Computed values

formula  space group  theory  longitudinal speed of sound in a polycrystal [km/s]  transverse speed of sound in a polycrystal [km/s]  elastic Debye temperature [K]  experiment
C₂GaInY₆  No. 225  PBEsol  5.638  3.512  407.4  -
fluorite-type lead fluoride  -  MACE-MPA-0 (machine-learned potential)  3.572  1.808  229.8  longitudinal speed of sound = 3.407 km/s (fluorite, single crystal, 298 K, Hill average of single-crystal constants, resonance), transverse speed of sound = 1.717 km/s (fluorite, single crystal, 300 K, Hill average of single-crystal constants, ultrasonic pulse), Debye temperature = 218.8 K (fluorite, 298 K, from elastic constants, from room-temperature elastic constants, Hill average, resonance)